Calculated properties

At the r²SCAN+rVV10 level, a neutral molybdenum vacancy (VMo) (next to 3 Se and 3 Te) in TaMoSe2Te2 (space group P3m1, No. 156) (supercell size: 36 atoms) shows a density of states within about 0.4 eV of the Fermi energy of 0.505 states/eV per atom and a spin polarisation in the vicinity of the Fermi level of -6.08 %.
According to PET-OMat-S (machine-learned potential), AlGa2B3N6 (space group P31m) has an atomic volume of 8.7 Å^3/atom.
At the DFT-HSE06 level, the (100) surface of Sr2CeO4 (space group Pbam) (15.2 Å film) shows an average nearest-neighbor distance ⟨d_NN⟩ of 2.284 Å, an extent of the slab's atomic coordinates along the surface normal of 14.41 Å and a minimum atomic pair distance r_min of 2.060 Å.
At the DFT-HSE06 level, the (10-10) facet of Ti2Al (space group P63/mmc, No. 194) (3.9 Å thick film) (remark: doubtful: it includes the strain energy of another functional's geometry) shows a surface energy σ of 2.46 J/m^2.
At the r²SCAN+rVV10 level, a sheet of germanium monoxide (space group Pmn21, No. 31) (number of layers: 2) shows an E_vac − E_VBM of 5.46 eV.
According to DFT-r2SCAN, a phosphorus dopant on an oxygen site (PO) in Ba2HfNbO6 (space group I4/mmm, No. 139) (1 out of 18) has a density of states within about 0.4 eV of the Fermi energy of 0.209 states/eV per atom.
At the DFT-r2SCAN level, the (100) surface of BeCd2SeTe2 (space group I-4m2) (8.5 Å film) shows a theoretical E_gap of 1.80 eV.
According to DFT-r2SCAN, SrAu2Al (space group Cmcm, No. 63) has an atomic volume of 23.6 Å^3/atom.
At the DFT-PBEsol level, the (010) surface of TiVO4 (space group P21/m) (5.5 Å film) shows a net spin moment of 0.17 Bohr magnetons per atom.
According to DFT-HSE06, the (100) surface of PbCdZn2Se4 (space group I-4) (15.3 Å film) has an average nearest-neighbor distance ⟨d_NN⟩ of 2.517 Å, an extent of the slab's atomic coordinates along the surface normal of 15.65 Å and a minimum atomic pair distance r_min of 2.385 Å.
At the DFT-HSE06 level, YNp3H8 (space group Pm-3m, No. 221) (remark: doubtful: the cells may be in different spin or electronic states, so their differences needn't come from the stated change) shows a net spin moment of 1.14 Bohr magnetons per atom.
According to DFT-r2SCAN, MnCr3Pt12 (space group Im-3m, No. 229) has a density of states within about 0.4 eV of the Fermi energy of 1.042 states/eV per atom, a spin polarisation in the vicinity of the Fermi level of 46.50 %, a polycrystalline shear modulus in the Voigt-Reuss-Hill approximation of 91.70 GPa, a Young's modulus E in the Hill approximation of 243.6 GPa, a frequency of the highest optical mode at Γ in the computed cell of 214.3 1/cm and a largest local spin magnetic moment μ_spin of 4.158 Bohr magnetons.
According to DFT-PBEsol, the (100) surface of RbK2OsO4 (space group I-4m2) (9.5 Å film) has a surface energy σ of 0.50 J/m^2.
According to DFT-r2SCAN, Zr6C5O (space group C2/m, No. 12) has a density of states within about 0.4 eV of the Fermi energy of 0.218 states/eV per atom.
At the DFT-HSE06 level, MgCd2Se3 (space group Cc, No. 9) shows a theoretical density of 4.795 g/cm³, an average nearest-neighbor distance ⟨d_NN⟩ of 2.602 Å, a lattice parameter along the a axis of 7.440 Å, a unit-cell edge length b of 12.89 Å, a unit-cell parameter c of 7.448 Å and a β (conventional cell) of 109.5 degrees.
According to DFT-PBEsol, a neutral As interstitial in Sc3CAs (space group Cmcm) (30-atom cell) has a density of states within about 0.4 eV of the Fermi energy of 0.663 states/eV per atom.
At the DFT-r2SCAN level, a titanium dopant on a tantalum site (TiTa) (site 3 of 3) in Ta3WO6 (space group R3, No. 146) (1 out of 12) (remark: doubtful: the cells may differ in a second way, such as a distortion that only some of them made, so their differences needn't come from the stated change) shows a density of states within about 0.4 eV of the Fermi energy of 0.397 states/eV per atom.
According to r²SCAN+SOC, a neutral scandium-on-magnesium antisite (ScMg) in MgScNb2N4 (space group P2/m, No. 10) (32-atom cell, μ_i = μ_i(pure element)) (remark: doubtful: it includes the strain energy of another functional's geometry) has a ΔE_f of -2.22 eV.
According to PBEsol+DMFT, Fe6GaAl (space group P4/mmm, No. 123) has a largest lasting magnetic moment of any d shell in the paramagnetic regime of 1.778 Bohr magnetons and a largest instantaneous d-shell moment m_inst of 2.319 Bohr magnetons.
According to HSEsol, the (1 0 0) facet of ZrNb2C2 (space group Immm, No. 71) (8.1 Å thick film) (remark: doubtful: it includes the strain energy of another functional's geometry) has a surface energy σ of 3.59 J/m^2.
At the HSE12s level, a (110) film of Pd2AuBi (around 9 angstroms thick, outermost gold swapped out for platinum) shows a theoretical E_gap of 0.00 eV.
According to DFT-HSE06, Ta3Mn (space group P4/mmm, No. 123) has a density of states within about 0.4 eV of the Fermi energy of 0.516 states/eV per atom.
At the DFT (LDA) level, the (1 1 0) facet of LaYAgZn (space group F-43m, No. 216) (10.3 Å thick film) shows a work function of 3.36 eV.
At the HISS level, the (101) surface of Rb4SSe (space group P4/mmm) (9.0 Å film) shows an E_vac − E_VBM of 3.67 eV.